Computed values

Task: estimate the LAK on r2SCAN geometries result for an O atom (bonded to 1 Ga and 3 Zn; 3.85 Å from the defect) at an O vacancy with one H 2.2 Å away (charge -1; as H on metal; the missing O was bonded to 1 Ga and 3 Zn; the metals nearest to the vacant site are Ga at 1.5 Å, Zn at 1.7 Å, Zn at 1.8 Å, Zn at 2.0 Å and Ga at 3.3 Å) in non-crystalline Ga-Zn oxide of metal composition Ga:Zn = 1:1 (remark: such values missed their lab check; a learned potential made the glass; metals trap two of the electrons).
Answer: ¹⁷O quadrupole coupling constant (C_Q) -3.05 MHz

Task: estimate the r²SCAN result for wurtzite CdS (P6₃mc) with an Br-for-S substitution of 6.25%, 1.2×10²¹ per cm³ (non-SOC calculation, ordered array of charge-neutral dopants, undoped r2SCAN+rVV10 cell parameters) (remark: not checked against measurements).
Answer: number of conduction-band electrons per donor 1

Task: estimate the r2SCAN on HSE06 geometries result for the Si–Zn complex (SiAl–ZnAl) in alpha-Al2O3 (R-3c, #167) (-1 charge state, S = 1/2, symmetry close to C1) (remark: this charge is never the stable one).
Answer: sum of Al atomic spin populations 0.04 electrons, sum of O atomic spin populations 0.45 electrons, sum of Si atomic spin populations 0.51 electrons and sum of Zn atomic spin populations 0.00 electrons

Q: What does r²SCAN give for Ir diffusing by the vacancy mechanism in ZrB2 (P6/mmm, #191) (substituting for Zr, as a complex with a vacant Zr site)?
A: The Q_Bader(Ir), lowest-energy state is -0.13 e, the magnetic moment of the iridium atom in the minimum-energy configuration is 0 μ_B, the relaxation volume in the lowest-energy state is -8.3 Å3, the closest Ir-B contact in the lowest-energy structure is 2.35 Å and the closest Ir-Zr contact in the lowest-energy structure is 2.99 Å.

Q: What does HSE06 on r2SCAN geometries give for an O atom (bonded to 2 In and 2 Ga; 3.95 Å from the defect) at interstitial H (charge +1; as a hydroxyl; nearest metals In at 2.5 Å, In at 2.7 Å, In at 2.7 Å, In at 2.8 Å and In at 2.9 Å) in non-crystalline In-Ga oxide of metal composition In:Ga = 2:1 (remark: such values missed their lab check; a learned potential made the glass)?
A: The ¹⁷O quadrupole coupling constant (C_Q) is 2.88 MHz.

Task: estimate the optB88-vdW//rev-vdW-DF2 result for the elementary step RhCl3* → RhCl2* + Cl* on B-covered Rh(111) with 23.8 preadsorbed B atoms per nm² (slab area 1.01 × 10⁻¹⁴ cm² per cell) (remark: the same calculation in rev-vdW-DF2 missed its lab check on clean surfaces' barriers; the layer has a lower arrangement that the search missed; the saddle has no imaginary mode on a rigid slab; the surface itself rearranges; counts from the reactant's rearranged layer; the saddle is mainly another motion than the bond's breaking; the clean surface's value is doubtful).
Answer: ΔΔE_TS (covered − clean, each vs. gas phase) -0.98 eV

Task: estimate the optB86b-vdW on r2SCAN geometries result for a Be atom occupying an Al lattice site (BeAl) in ScAl (Pm-3m, #221) (chemical potentials bounded by the elemental phases or spontaneous vacancy formation, competing compounds not considered) (remark: not checked against measurements).
Answer: solution energy of Be under Sc-rich conditions, relative to bulk Be -0.19 eV and solution energy of Be under Al-rich conditions, relative to bulk Be 0.76 eV

Q: What does LC-ωPBE-D3(BJ)/SMD//B3LYP-D4 give for the Ge(GeH3)(OH)F-GeH3 + HO2⁻ reaction (aqueous Ge-Ge oxidation, cluster model of Ge) (stepwise oxidative pathway, 1 M etchant, 3 added explicit waters) (remark: this method missed its lab check; ωB97M-V's barriers for Ge and SiGe are far above those from measured etch rates)?
A: The ΔG‡ at 25 °C (maximum rise in G from the reactants or any prior minimum) is 95.3 kJ mol⁻¹ and the log10(k_Eyring/s⁻¹) per bond at 25 °C with 1 mol/L etchant is -3.9.